Computed values

Task: estimate the PET-MAD-S 1.6 (machine-learned potential) result for trigonal Zn₂Mg₂S₃Te in P3m1 (external pressure of 4 GPa).
Answer: lowest q = 0 optical phonon frequency ν_opt (minus sign if imaginary) 32.60 cm-1